DFT results

Compound, Space group, Functional, Remark, E_f [eV atom⁻¹]
NbW, Cmmm, GGA-PBEsol, -, -0.06
orthorhombic W2VTiN2, "C222_1, orthorhombic", PET-OMat-S (machine-learned potential), -, -0.60
Bi4SeS, P-3m1, vdW-DF, -, -0.20
orthorhombic Al2ScInSb4, "Pmm2, orthorhombic", GGA-PBE, doubtful: it includes the strain energy of another functional's geometry, -0.20
monoclinic NiPt4Mo2Si5, "Pm, monoclinic", LDA, doubtful: it includes the strain energy of another functional's geometry, -0.49
orthorhombic Al8Cu3Pt, "C222, orthorhombic", LDA, doubtful: it includes the strain energy of another functional's geometry, -0.32
Mg2MnSe3, C2/m, PET-OMat-S (machine-learned potential), -, -0.95
orthorhombic CdSrOTe, "Cmcm, orthorhombic", SevenNet-l3i5 (machine-learned potential), -, -1.31
rhombohedral SnSi13, "R3, rhombohedral", PET-OMAD-S (machine-learned potential), -, 0.03
tetragonal AlLaPbO4, "I4mm, tetragonal", SevenNet-l3i5 (machine-learned potential), -, -2.56
tetragonal NiMnCaP2, "I-4m2, tetragonal", AM05, doubtful: it includes the strain energy of another functional's geometry, -0.87
orthorhombic GaCrS2Cl2, "Pmm2, orthorhombic", rev-vdW-DF2, -, -0.94